formula, system, functional, remark, result
"amorphous SiO2 with a methylated surface, used as a model of SiOCH, having 2.8 Si-CH3 and 1.4 OH per square nanometer", "reaction FC6H4NH2 → C6H5FN* + H* (by N-H scission, opening one of the surface's Si-O bonds), 1.45 nm² cell", ωB97M-V//r²SCAN+rVV10, not checked against measurements; one patch of a glass that a learned potential made; the slab may have a lower form, "ΔE, separated reactants → adsorbed products -0.62 eV"
bare Ru(0001), "reaction MoO2Cl2 → MoO2Cl* + Cl* at a full inhibitor layer of acetic acid (bound by AcOH → C2H3O2* + ½ H2; 7.6 per nm²), less one molecule per cell,, 1.57 nm² cell", rev-vdW-DF2//r²SCAN+rVV10, not checked against measurements, "ΔE, separated reactants → adsorbed products -0.34 eV"
Mo(110) with 0.9 Cl/nm² on the terrace, "etch step *MoO2 + *Cl → MoO2Cl(g) (the Mo is an adatom, and takes Cl from the terrace), 1.12 nm² cell", r²SCAN+rVV10, not checked against measurements; the open-shell product is less sure, ΔE_rxn (to separated products) 6.48 eV; product desorption energy 5.72 eV; E_des of the product from its lowest-energy adsorbed state found 5.95 eV
surface dissociation step SiH3Cl* + * → SiH2Cl* + H* on Ni/Si-terminated NiSi(111), -, rev-vdW-DF2, not checked against measurements, reaction energy with each species adsorbed separately -1.26 eV